Simulation summary

At the HSE06 level, V_O in anatase TiO2 (lowest formation energy configuration for each q) (remark: an unsure charge correction; not checked against measurements) shows a ΔE_form at ε_vol = +1.5% (hydrostatic), q = +2, E_F at VBM of -185 meV, a change in defect formation energy at +2% biaxial strain in the (001) plane for charge state +2, with the Fermi level at the VBM of -193 meV and an E_form(ε = +1%) − E_form(ε = 0), uniaxial σ ∥ [100], q = +2, E_F = E_V, lowest-energy orientation of -117 meV.